- Ag2Y2Ba2S4TeSe (Amm2, no. 38): PET-MAD-S 1.6 (machine-learned potential) ΔHf -1.80 eV per atom
- SnCaAu2S3Te (Cm, no. 8): r2SCAN electron effective mass 0.34 m_0
- cubic Laves phase Ir2Nd: LDA total magnetic moment per atom 1.00 μ_B/atom [expt.: saturation moment per atom 0.49 μB (cubic Laves)]
- Al2Co3Nb (P4/mmm, no. 123), at p = 10 GPa: r2SCAN (remark: without LO-TO splitting) highest optical phonon frequency at Γ 426 cm^-1
- Mg4AsPN6 (Cm, no. 8): PBEsol+D3 (remark: doubtful: it includes the strain energy of another functional's geometry) Mg2PN3–Mg2AsN3 mixing energy (Cmc21 endmembers as reference) 6.643 meV atom⁻¹
- hafnium trisulphide (HfS3) (P2_1/m, no. 11), ε_[010] = +3%, uniaxial: r2SCAN+D3(BJ) (remark: without LO-TO splitting) highest optical phonon frequency at Γ 535 cm^-1 [expt.: unstrained HfS3 (P21/m): highest zone-centre phonon 527 cm⁻¹ (298 K, Ag mode, Raman)]
- dicobalt carbide (Co2C) (Pnnm, no. 58), ε_[100] = -2.4%, uniaxial: r2SCAN lowest zone-center optical phonon frequency (negative if imaginary) 142.5 cm^-1
- Hg3MgS2Te2 (R3m, no. 160), +2% biaxial (0001) strain at constant perpendicular cell length: HSE06 total energy per atom referenced to zero strain 7.481 meV atom⁻¹, mean in-plane stress σ∥ (positive = tensile) 1.906 GPa
- zircon-type gadolinium(III) arsenate, [110], [001] shear strain component = +3.38%: HSE06 total magnetic moment per atom 1.17 μ_B/atom
- SnSTe (C2/m, no. 12), +1.6% isotropic strain within the (100) plane: r2SCAN+rVV10 average DOS within approximately ±0.2 eV of the Fermi level 0.150 states/eV per atom, total energy per atom referenced to zero strain 4.538 meV atom⁻¹, mean in-plane stress σ∥ (positive = tensile) 1.573 GPa
- Ga4BP5 (I-4m2): r2SCAN+rVV10 calculated energy band gap 0.86 eV
- FeTlB2O6 (R-3, no. 148), lattice fixed to that of InFeB2O6: HSE06 calculated energy band gap 3.14 eV